Calculated properties

| Compound | Space group | Case | Theory | Remark | Result |
|---|---|---|---|---|---|
| RuO2 | P42/mnm | He migration by the interstitial mechanism, at the highest saddle for diffusion along [001], He next to 4 O and 4 Ru | r²SCAN | run without spin, though r2SCAN would give the crystal moments | partial charge on helium from Bader analysis -0.05 e; volume of the He atom's Bader basin 4.2 Å³ |
| the reaction Al(CH3)3* → Al(CH3)2* + CH3* on Al/Ni-terminated NiAl(110) precovered with 1.2 iPr-amd per nm² | - | 1.64 nm² cell, iPr-amd: N,N'-diisopropylacetamidinate | RPBE//rev-vdW-DF2 | the saddle has no imaginary mode on a rigid slab | reverse reaction barrier with respect to separately adsorbed products 1.01 eV |
| otherwise H-covered diamond(001)-2×1 | - | reaction H(g) + F* → HF(g) (abstraction by a radical) at a surface C atom, neighbouring C capped by H, 1.01 nm² simulation cell | r2SCAN+rVV10 | not checked against measurements | binding energy before reaction (negative if bound) -0.07 eV; energy of the separated products relative to the separated reactants -0.73 eV; reaction energy ΔE, separated reactants → adsorbed products (before desorption) -1.23 eV; energy required to desorb the gaseous product 0.49 eV |
| wurtzite ZnO | P63mc | S on O's site, charge +1, spin 1/2, about C1 symmetry, nucleus: S with 4 Zn at 2.26 to 2.28 Å, part of the defect and with the most spin | PBEsol on HSE06 geometries | this charge is never the stable one; not fully relaxed; probably depends on the cell's size; sensitive to the k-mesh; the isotropic part lacks core polarization | ³³S Fermi contact hyperfine coupling 2.88 MHz; b(³³S) [A∥ = a + 2b] 8.80 MHz |
| Al(C5H7O2)Cl2 adsorbed on Al-terminated Ni2Al3(10-11) | - | acac: acetylacetonate | r2SCAN+rVV10//rev-vdW-DF2 | the same calculation in rev-vdW-DF2 missed its lab check | E_ads (negative if bound) -3.06 eV; formation energy with Al(s), CH4(g), H2O(g), HCl(g) and H2(g) as reference species -1.49 eV |
| an extra Co atom in amorphous SiOₓ with x = 1.5 | - | charge +2, mean over cells' lowest sites | r²SCAN | the glass is a bond-switching model | M_tot 2 Bohr magnetons |
| intermediate of the gas-phase ligand exchange Ni(acac)2 + SiCl4 → Ni(acac)Cl + SiCl3OC(CH3)(CHC(CH3)(O)) | - | triplet, with both the old and the new bonds; acac: acetylacetonate | PW6B95-D3(BJ)//ωB97X-D3(BJ) | not checked against measurements; a ground state's spin is unsure | 298 K enthalpy referenced to the isolated reactants -40.0 kJ mol⁻¹ |
| polar orthorhombic (Pca21) HfO2 with Se on 3.12% of the anion sites | - | stress-free, Hf32O62Se2 cell, uniform polarization reversal with oxygen crossing the cation planes, through Pbcm | HSE06 on r2SCAN+rVV10 geometries | - | calculated VBM–CBM gap (at the transition state) 3.42 eV |